Calculated properties

We ran HSE12s+SOC on SiCl2F3I (space group #64) (at 0.5 GPa) and found that its effective mass of electrons is 1.52 m_0.

We ran r²SCAN+rVV10 on TiMnTe4 (space group C2/m) (at 6 GPa) and found that its unit-cell edge length a is 13.62 Å, its b-axis length is 3.734 Å, its lattice constant c is 6.383 Å, its mass density is 7.080 g/cm3, its mean NN distance is 2.680 Å and its shortest Ti–neighbor distance in the first coordination shell is 2.706 Å.